Computed values

Calculations on D03 Fe3Ga [Fm-3m] with PW91 yield a lowest optical phonon at the zone centre (negative if imaginary) of 198.6 cm⁻¹.
With PET-OMat-S (machine-learned potential), we obtain for In2Ga2AlAs5 [R3m] a lowest optical phonon at the zone centre (negative if imaginary) of 33.34 cm⁻¹.
With vdW-DF-C09, we obtain for CdSb2 [Pna21] a lowest optical phonon at the zone centre (negative if imaginary) of 23.49 cm⁻¹.
Calculations on strontium cerate [P3m1] with DFT (PBE) yield a lowest optical phonon at the zone centre (negative if imaginary) of 107.2 cm⁻¹, a mean electronic relative permittivity of 5.718 and a long-wavelength refractive index (mean over directions) of 2.391.